Crystal  Space group  System  Functional  Remark  Result  observed
MnCo6Al5  P-3m1  -  r2SCAN meta-GGA  -  square root of the Fermi-surface average of v_F² 2.83 10⁵ m/s; ħω_p,a 3.32 eV; plasma frequency along the b axis 3.32 eV; unscreened plasma frequency along c 0.67 eV  -
rhombohedral TlYO3  R3c, No. 161  -  HSE06 hybrid DFT  -  cell volume per atom 14 Å^3/atom  -
Cd4SeS3  P-43m  -  G0W0 from r2SCAN, before the exciton  -  calculated Eg (G0W0, no excitonic correction) 2.13 eV  -
Ag8Cu8Hg7CoGe8S32  I-4  -  r2SCAN meta-GGA  -  G-modulus 22 GPa; Young's modulus 60 GPa  -
Ca3Pd2Sn2  Pbcm  -  r2SCANh  -  calculated band gap 0.0 eV  -
Ti3SnO  Pm-3m  -  r2SCAN meta-GGA  -  bulk modulus B0 135 GPa  -
Cs4K2Au  I4/mmm  -  r2SCAN meta-GGA  -  G-modulus 1 GPa; Young's modulus 3 GPa  -
beta-BaCu2S2  -  -  DD-r2SCANH with spin-orbit coupling  -  calculated band gap 1.5 eV  BaCu2S2 (α, Pnma): band gap = 2.3 eV
tetragonal TlLaTe4  P4/nbm, No. 125  -  r2SCAN meta-GGA  -  formation energy of the most stable exchange antisite pair 1.06 eV  -
Zn5SeS4  I-4  -  r2SCAN meta-GGA  -  electron effective mass m* 0.19 mₑ  -
tetragonal ZrMoN  P4/nmm, No. 129  (001) slab  r2SCAN meta-GGA  -  adsorption energy of the undissociated H2O molecule with the r²SCAN meta-GGA -0.66 eV  -
monoclinic BaBi2O4  C2/c, No. 15  (20-1) slab  r2SCAN meta-GGA  -  surface energy γ 0.3 J/m2  -
Nb2W3Mo4  I4/mmm  (001) surface  r2SCAN meta-GGA  -  surface energy γ 3.4 J/m2  -
rhombohedral Sr3Ga2O6  R3c, No. 161  -  HSE06 hybrid DFT  -  calculated band gap 4.7 eV  -
orthorhombic BiSc5Te4  Immm, No. 71  -  r2SCAN meta-GGA  -  net magnetic moment μ 0.0 Bohr magnetons per atom  -
rhombohedral LiSr3RuO6  R-3c, No. 167  -  r2SCAN meta-GGA  -  ρ 5.21 g/cm^3; signed distance to the hull of all other phases (positive above) -64 meV atom⁻¹; crystal binding energy relative to isolated atoms 5.22 eV atom⁻¹  -
tetragonal Ni6SnTeSe  I4mm, No. 107  -  r2SCAN+rVV10  the magnetic order is undecided  net magnetic moment μ 0.0 Bohr magnetons per atom  -
orthorhombic Tb(SeO3)Cl  Pnma, No. 62  -  HSE06 hybrid DFT  4f levels left out  calculated direct gap Eg^dir 6.23 eV  -
hexagonal Sr4Ca3Al5  P63/mmc, No. 194  -  r2SCAN+rVV10  with most of the surface rearranged  area fraction of {0001} facets in the Wulff shape 4.9 %  -
tetragonal Cd2SiS4  I-4, No. 82  -  HSE06 hybrid DFT  -  calculated direct gap Eg^dir 3.42 eV  -
α-NiS  P63/mmc, No. 194  lithium interstitial  r2SCAN meta-GGA  with one Ni atom pushed out of its site  insertion voltage V_ins (one Li atom added) -0.04 V; V(host + one Li atom) − V(host) 12.9 Å3  -
Hf3GeO8  I-42m  (112) surface  r2SCAN meta-GGA  -  surface energy γ 1.5 J/m2  -
trigonal NaScP2S6  P-31c, No. 163  -  HSE06 hybrid DFT  -  calculated direct gap Eg^dir 3.51 eV  -
orthorhombic LiB6C  Amm2, No. 38  -  r2SCAN meta-GGA  -  G-modulus 194 GPa; Young's modulus 441 GPa  -